DFT results

hexagonal La3BeCrS7 in P63 by r2SCAN and HSE06 (remark: signs depend on the cell's orientation) => piezoelectric coefficient d14 -4.0 pC/N, piezoelectric coefficient d15 4.4 pC/N, piezoelectric coefficient d31 6.3 pC/N, piezoelectric coefficient d33 -20.5 pC/N